With PBE+D3, we obtain for the (100) surface plane of Ga3PAs2 (#44) (t_film = 7.9 Å) (remark: doubtful: it includes the strain energy of another functional's geometry) a surface formation energy of 0.84 J m-2.